First-principles data

tetragonal strontium calcium palladium antimonide Sr₂CaPd₄Sb₃ (P4̄m2), V_Pd[0] defect (site 3 of 3), supercell size: 30 atoms, reference: pure elements
functional: PBEsol
E_f: 0.84 eV

Be17Ta2 (R-3m), neutral Be-on-Ta antisite, 38-atom cell, Ta-rich
functional: r2SCAN
E_f: 2.82 eV

triclinic Y₃PO₃ (P1̄), Oᵢ[0] defect, supercell size: 28 atoms, reference: pure elements
functional: LDA
remark: doubtful: it includes the strain energy of another functional's geometry
E_f: -3.65 eV

tetragonal Hf-Cu-Al compound HfCuAl₅ (P4/mmm), Cu_Hf[0] defect, supercell size: 28 atoms, reference: pure elements
functional: PET-OMAD-S (machine-learned potential)
E_f: 1.34 eV

cubic calcium copper oxide CaCu₇O₁₂ (Im3̄), Cᵢ[0] defect, supercell size: 40 atoms, reference: pure elements
functional: r2SCAN
E_f: -0.80 eV

ScZrSi (P4/nmm), neutral O interstitial, 24-atom cell, from the pure elements
functional: MACE-MPA-0 (machine-learned potential)
E_f: -4.39 eV

monoclinic zirconium titanium tin selenide Zr₂TiSn₂Se₁₀ (C2/m), V_Se[0] defect (next to 2 Ti and 1 Zr), supercell size: 30 atoms, reference: pure elements
functional: MACE-MPA-0+D3(BJ) (machine-learned potential)
E_f: 1.87 eV

tetragonal Sc-Pd-Ga compound ScPdGa₅ (P4/mmm), Sc_Pd[0] defect, supercell size: 28 atoms, reference: pure elements
functional: r²SCAN+rVV10
E_f: 2.11 eV